(100)-oriented Si$_{0.5}$Ge$_{0.5}$ (2×1 surface reconstruction, termination of 1 Cl/dimer atom), recoil ejection of Cl from the surface, single recoil event of 5.278 eV, Cl knocked outward at 0° to the surface normal, starting 0.11 Å below the highest atom, 1 Cl-Si bond to the substrate, 1.22 nm² supercell at 0 K by r2SCAN molecular dynamics => spin moment inside the atomic spheres of the chlorine at 10.02 fs 0.00 μB, spin moment inside the atomic spheres of the chlorine at 22.23 fs 0.00 μB, spin moment inside the atomic spheres of the chlorine at 37.58 fs 0.00 μB, spin moment inside the atomic spheres of the chlorine at 58.19 fs 0.39 μB, spin moment inside the atomic spheres of the chlorine at 82.04 fs 0.51 μB
AlPd (P2$_1$3), Al antisite on the Pd site (Al$_{Pd}$) by RPBE + dilute-defect thermodynamics (remark: not checked against measurements) => apparent activation energy of defect formation at 300 °C in the perfectly stoichiometric compound 1.43 eV, effective defect formation energy E$_f$,eff from the local Arrhenius slope of concentration at 300 °C, off-stoichiometric with 0.2 at.% excess Al 0.00 eV, effective defect formation energy E$_f$,eff from the local Arrhenius slope of concentration at 300 °C, off-stoichiometric with 0.2 at.% excess Pd 2.87 eV
clean (110) facet of Mo, reaction Hf(NEtMe)4 → Hf(NEtMe)3* + NEtMe* (Hf(NEtMe)4 = tetrakis(ethylmethylamido)hafnium), at a gas pressure of 10 Pa, in a 1.12 nm² simulation cell by transition-state theory on r2SCAN+rVV10 (remark: this method missed its lab check on sticking probabilities; an unconfirmed saddle; crowded by its periodic images; the product can fall back, so it assumes a further step that takes 1 s; with estimated vibrations) => log10(net TOF / s⁻¹) at 150 °C, without competing reactions -0.6, log10(net TOF / s⁻¹) at 250 °C, without competing reactions -0.6, log10(net TOF / s⁻¹) at 350 °C, without competing reactions -0.6, log10(net TOF / s⁻¹) at 450 °C, without competing reactions -0.6
diamond cubic Si (Fd-3m), Ga on Si's site next to interstitial C, charge -1, Cs symmetry, local vibrational mode: the highest of 3 by HSE06 at r2SCAN's lattice => harmonic wavenumber for a supercell of 64 lattice sites with single-k-point sampling 1099 cm^-1
a 5-layer stack of BN in Ab Ca Ab Ca Ac stacking, sites lettered from the bottom, anions in capitals by rev-vdW-DF2 (remark: not checked against measurements) => ⟨φ⟩_2 − ⟨φ⟩_1 (layer averages of the electrostatic potential at the atoms, numbered from the lowest layer) -103.0 mV, ⟨φ⟩_3 − ⟨φ⟩_2 (layer averages of the electrostatic potential at the atoms, numbered from the lowest layer) 131.9 mV, ⟨φ⟩_4 − ⟨φ⟩_3 (layer averages of the electrostatic potential at the atoms, numbered from the lowest layer) -133.9 mV, ⟨φ⟩_5 − ⟨φ⟩_4 (layer averages of the electrostatic potential at the atoms, numbered from the lowest layer) -30.8 mV
O$_2$CH⁻ + SiF$_3$ fragmentation channel in DEA to gaseous SiF$_3$(O$_2$CH) by B2GP-PLYP-D3(BJ)//ωB97X-D3(BJ) (remark: not checked against measurements) => thermodynamic energy threshold E$_{thr}$ at 0 K 1.92 eV
isolated neutral P–Co atom pair, lowest electronic state found, relative to the separated-atom limit by scalar-relativistic ωB97M-V (remark: not checked against measurements) => interaction potential at an internuclear distance of 1.1 Å 32.92 eV, interaction potential at an internuclear distance of 1.2 Å 20.21 eV, interaction potential at an internuclear distance of 1.3 Å 11.81 eV, interaction potential at an internuclear distance of 1.4 Å 6.481 eV, interaction potential at an internuclear distance of 1.5 Å 3.144 eV, interaction potential at an internuclear distance of 1.6 Å 0.936 eV
Ta_5 on clean GaN(10$\bar{1}$0), lowest-energy structure found, unreacted with the surface by r2SCAN+rVV10 (remark: this method missed its lab check; a larger cell may hold a lower, longer shape; rests on an intact structure that is metastable against reacting with the surface) => binding energy per atom relative to isolated adatoms (positive = bound) 0.39 eV, dissociation energy for loss of one atom as an isolated adatom 0.46 eV, excess energy per atom relative to the bulk metal 1.80 eV, E$_b$ = (E$_{slab}$ + n E$_{atom}$ − E$_{cluster}$/slab)/n 6.51 eV, energy to split into supported clusters of 3 and 2 atoms 2.25 eV
amorphous SiO2 with 4.1 OH per nm², reaction O-H* + Ru(tmm)(CO)3 → O-Ru(CO)3(tmm·H)* (Ru(tmm)(CO)3 = tricarbonyl(trimethylenemethane)ruthenium) at a full inhibitor layer of trimethoxy(phenyl)silane (bound by SiPh(OMe)3 + H* → SiC8H11O2* + CH4O; 2.1 per nm²), less one molecule per cell,, 1.45 nm² cell, gas at 10 Pa by transition-state theory on rev-vdW-DF2//r2SCAN+rVV10 (remark: not checked against measurements; from a constrained structure, not a true saddle; one patch of a glass that a learned potential made; the reference layer relaxed to a lower form; the slab has a lower form; with estimated vibrations) => Arrhenius activation energy referenced to the adsorbed state at 250 °C 1.51 eV, base-10 logarithm of the unimolecular rate constant from the adsorbed state in s⁻¹ at 250 °C -2.6, common logarithm of the rate coefficient for the reverse process (per second) at 250 °C 0.7, log₁₀ of the forward reaction rate per surface site (s⁻¹) at 250 °C, back reaction ignored -10.5
Si dangling bond (three O back bonds) near the SiO$_2$/Si(001) interface (model 4), 3.3 Å into the amorphous SiO2 from interface 1, total charge 0, reaction: Si• + H2 → Si-H + H by DFT-HSE06 (remark: one path at one site in one model; the products have a lower arrangement; this method missed its lab check) => energy of the reaction-path end point relative to the neutral dangling bond and H$_2$ at infinite separation 0.39 eV
*CH$_2$CHCHC → *CHCHCHC + *H on CoSi$_2$(111) (Si-terminated) by rev-vdW-DF2 (remark: this method missed its lab check) => activation energy (E$_a$) relative to the adsorbed reactant state 0.51 eV
gas-phase dissociative electron attachment e⁻ + InMe(tBu) → InMe + tBu⁻ by PBE0-D3(BJ)//ωB97X-D3(BJ) (remark: not checked against measurements) => thermodynamic energy threshold E$_{thr}$ at 0 K 0.85 eV
perovskite SrTiO$_3$/SrSnO$_3$ (111) superlattice, 2 and 2 cation planes in turn, stress-free, space group Pc, pseudocubic axes a ≤ b ≤ c by DFT-PBEsol (remark: not checked against measurements; omits the quantum motion that keeps real SrTiO3 non-polar) => mean polar displacement Δ_Ti along a 0.005 angstrom, b component of the average Ti polar displacement 0.001 angstrom, mean polar displacement Δ_Ti along c 0.001 angstrom, ionic polarisation (point-charge model, formal valences) 0.7 μC/cm2
conversion of aqueous [Au(H$_2$O)$_2$]⁺ and NO$_3$⁻ into dissolved [Au(NO$_3$)(H$_2$O)] plus H$_2$O, ligand, in any protonation state: nitrate by DLPNO-CCSD(T)/CBS//B3LYP-D4 plus ωB97M-V/SMD solvation with no outer waters (remark: the same calculation in ωB97M-V/SMD missed its lab check; the method's mean absolute error on like measurements is 9.5 log units) => log10 of the stability constant at 25 °C 4.7
amorphous HfO$_2$ network, one N2 molecule, lowest-energy solute site in one amorphous cell, centred 2.18 Å from the nearest atom of the solute-free host, minimum solute–host separation r(N–O) = 2.34 Å by r2SCAN on r2SCAN+rVV10 geometries (remark: not checked against measurements; a learned potential made the glass; for the intact gas, which may also react with the glass) => E(host + dissolved gas) − E(host) − E(free gas) 1.73 eV
porous OSG (SiCOH) with CH3/Si = 2/3 (Si$_{27}$C$_{18}$O$_{45}$H$_{54}$ cell), one He atom, diffusion bottleneck in a single cell, its center 2.55 Å from the closest atom of the guest-free glass, closest contact d(He–H) = 2.63 Å by transition-state theory on r2SCAN+rVV10 (remark: not checked against measurements; the glass is a bond-switching model; may be far too high, as there is hardly a barrier; uncertain by an order of magnitude or more; a real film may be far more permeable) => log10(P in mol/m/s/Pa) for the given cell, dilute-gas regime, 25 °C -12.1, log10(P in mol/m/s/Pa) for the given cell, dilute-gas regime, 200 °C -12.0, log10(P in mol/m/s/Pa) for the given cell, dilute-gas regime, 400 °C -12.0
oxygen vacancy (V_O) in low-density amorphous InGaZnO$_4$ (ρ = 5.53 g/cm³), mean across sites by DFT-r2SCAN (remark: a learned potential made the glass; not checked against measurements) => lowest single-hop barrier, charge +2, vacancy moving 0.65 eV
gas-phase dissociative ionization e⁻ + AlH(tBu) → Al(tBu) + H⁺ + 2 e⁻ by CCSD(T)//ωB97X-D3(BJ) (remark: not checked against measurements) => thermodynamic energy threshold E$_{thr}$ at 0 K 15.56 eV
amorphous mixed oxide of indium, gallium and zinc in the atomic proportions 2:1:3, O atom (bonded to 1 In, 1 Ga and 2 Zn at 1.86 to 2.20 Å) (the higher in coupling of 2 such), quenched structure 2, no defects by HSE06 on r2SCAN geometries (remark: such values missed their lab check; a learned potential made the glass) => ¹⁷O NMR quadrupolar coupling parameter C_Q 2.75 MHz
one W atom on free-standing monolayer 1H-MoSe2 with two Se vacancies, one in each face and as close as they can be by RPBE on r2SCAN+rVV10 geometries (remark: the same calculation in r2SCAN+rVV10 missed its lab check) => adsorption energy at the most stable site, relative to the isolated atom (positive = bound) 4.79 eV, E$_{TS}$ − E$_{free}$ atom for penetration through the sheet -2.30 eV, energy of the lowest-energy site referenced to the adatom on the pristine sheet -3.81 eV, energy difference between the penetration transition state and an adatom on the pristine sheet, positive if the transition state is higher -1.32 eV
perovskite SrTiO3 with 1 Ta for Ti and 1 N for O in 4 formula units, lowest arrangement found, stress-free, space group P4, pseudocubic axes a ≤ b ≤ c by DFT (LDA) (remark: the same calculation in r2SCAN+rVV10 missed its lab check; the cell is polar, so this may be a frozen ferroelectric's response; omits the quantum motion that keeps real SrTiO3 non-polar) => soft-mode frequency ω$_s$ in the a direction 70 cm^-1, soft TO mode frequency for E ∥ b 70 cm^-1, soft TO mode frequency for E ∥ c 105 cm^-1, fractional soft-mode contribution to ε$_{ion}$ along a 0.25, soft-mode dielectric strength normalised to the sum over all polar phonons (E ∥ b) 0.25, soft-mode dielectric strength normalised to the sum over all polar phonons (E ∥ c) 0.12
the reaction SiClF* → SiCl* + F* on Si-terminated tetragonal MoSi2(112) by RPBE//rev-vdW-DF2 (remark: not checked against measurements; the surface itself rearranges) => ΔE of reaction with adsorbates at infinite separation -0.29 eV
elementary step Mo(HF)NF$_3$* → MoNF$_3$* + HF* on the Mo/N termination of β-Mo$_2$N(001) by optB88-vdW//rev-vdW-DF2 (remark: the same calculation in rev-vdW-DF2 missed its lab check) => activation energy (E$_a$) relative to the adsorbed reactant state 0.22 eV
amorphous Si3N4 with 4.3 NH2 and 4.3 NH per nm², Mo atom (in C6MoO6; bonded to 6 C) of reacted Mo(CO)6 (turned into C6H2MoNO6 (with NH2 from the slab, on Si)), coverage 0.86 per nm² by r2SCAN ΔSCF on r2SCAN+rVV10 geometries (remark: not checked against measurements; one small patch, and a learned potential made the glass; the surface is metastable, as it has a lower form; other products may be lower; less sure for a transition metal in a compound) => core-level Mo 3d5/2 binding-energy shift (relative to Mo bonded to 6 C in gaseous hexacarbonylmolybdenum) -2.77 eV, initial-state part of the Mo 3d5/2 shift (relative to Mo bonded to 6 C in gaseous hexacarbonylmolybdenum) -1.85 eV, final-state (screening) part of the Mo 3d5/2 shift (relative to Mo bonded to 6 C in gaseous hexacarbonylmolybdenum) -0.92 eV
amorphous MoO$_3$ with an OH density of 4.1 nm⁻², as a model of native Mo oxide, acetic acid adsorbed, at a gas pressure of 10 Pa, in a 1.46 nm² simulation cell by transition-state theory on rev-vdW-DF2//r2SCAN+rVV10 (remark: not checked against measurements; one patch of a glass that a learned potential made) => log10 of the equilibrium fractional coverage by the intact molecule at 250 °C, ignoring reactions -4.0
gaseous Ti(NH2)2(NMe2)2, name: diamidobis(dimethylamido)titanium by binary-encounter-Bethe (BEB) theory on Hartree-Fock orbitals with an ωB97M-V threshold (remark: not checked against measurements; Hartree-Fock's electronic state may differ from DFT's) => electron-impact ionization rate constant (Maxwellian EEDF, T$_e$ = 2 eV) 8.4e-16 m³/s, electron-impact ionization rate constant (Maxwellian EEDF, T$_e$ = 3 eV) 5.6e-15 m³/s, electron-impact ionization rate constant (Maxwellian EEDF, T$_e$ = 5 eV) 3.3e-14 m³/s, electron-impact ionization rate constant (Maxwellian EEDF, T$_e$ = 10 eV) 1.7e-13 m³/s
gaseous IrO2I2, name: diiododioxoiridium by r2SCAN-D4//ωB97X-D3(BJ) (remark: not checked against measurements; probably a little low, as the bonds to iodine come out too short) => vertical electron affinity EA_v 2.78 eV, anion vertical electron detachment energy (VEDE) 4.13 eV
acid hydrolysis of the Ge–O bond in Ge(OH)$_3$-OSiH$_3$ (a cluster model of SiGe oxide) with aqueous H$_3$O⁺, 3 added explicit waters, c(etchant) = 1 mol/L, along the associative path by r2SCAN-D4/SMD//B3LYP-D4 (remark: this method missed its lab check; probably too high, as the hydronium must stay beside the bond) => Gibbs free energy of the reactant complex relative to the separated reactants at 25 °C 23.5 kJ mol⁻¹, Gibbs free energy of the first transition state (Ge-O bond formation) relative to the separated reactants at 25 °C 44.3 kJ mol⁻¹, ΔG for forming the first intermediate, an adduct, from the separate reactants at 25 °C 39.2 kJ mol⁻¹, relative Gibbs energy of the adduct INT2 (25 °C, separated reactants as zero) 50.1 kJ mol⁻¹, Gibbs energy ΔG at 25 °C of transition state 3 (germanium–oxygen bond cleavage accompanied by hydrogen transfer) referenced to infinitely separated reactants 54.1 kJ mol⁻¹, ΔG$_{PC}$ relative to isolated reactants (T = 25 °C) 39.5 kJ mol⁻¹
the gas-phase dissociative ionization e⁻ + SiEt(OMe) → SiEt⁺ + OCH3 + 2 e⁻ by PBE0-D3(BJ)//ωB97X-D3(BJ) (remark: not checked against measurements) => thermodynamic energy threshold E$_{thr}$ at 0 K 11.25 eV
CH$_2$CHCHCH$_2$CHCHCHCH ring adsorbed on Cu(111) by r2SCAN+rVV10//rev-vdW-DF2 (remark: the same calculation in rev-vdW-DF2 missed its lab check) => adsorption energy E$_{ads}$ (negative = bound) -1.36 eV, formation energy relative to CH$_4$(g) and H$_2$(g) 9.27 eV
interstitial O at the 180° domain wall on (010) in polar orthorhombic (Pca21) Hf0.5Zr0.5O2, tetragonal pattern unchanged across the wall, polar layers unshifted, cations ordered in alternating planes ⊥ c, charge q = -2, defect position (0, 0, 0.5) in nonpolar parent-cell coordinates, wall area 53 Å²/defect by r2SCAN+rVV10 (remark: not checked against measurements; the defect partly reverses its neighbours; the defect changes its form as the wall passes; uncorrected for its images' field, which can attract the wall) => absolute value of the defect energy difference between the two domains 0.000 eV
adsorbed PH on Ir(111) by r2SCAN+rVV10//rev-vdW-DF2 (remark: the same calculation in rev-vdW-DF2 missed its lab check) => formation energy relative to PH$_3$(g) and H$_2$(g) -2.62 eV